Computed values

According to ωB97M-V//r²SCAN+rVV10, trichloro(propyl)silane adsorbed on methylated amorphous SiO2 (a model of SiOCH), with 2.8 Si-CH3 and 1.4 OH per nm² (1.45 nm² cell) (remark: not checked against measurements; one patch of a glass that a learned potential made; the slab may have a lower form) has a non-dissociative adsorption energy (negative if bound) of -0.71 eV.
At the HSE06-D3(BJ)//r²SCAN+rVV10 level, Mo(CO)6 adsorbed on a full inhibitor layer of 2,2,6,6-tetramethyl-3,5-heptanedione (enol) (bound by Hthd + OH* → C11H19O2* + H2O; 1.8 per nm²), less one molecule per cell, on amorphous Al2O3 with 7.2×10¹⁴ OH/cm² (A = 1.11 nm² per cell) (remark: not checked against measurements; one patch of a glass that a learned potential made; the slab has a lower form) shows a non-dissociative adsorption energy (negative if bound) of -0.78 eV.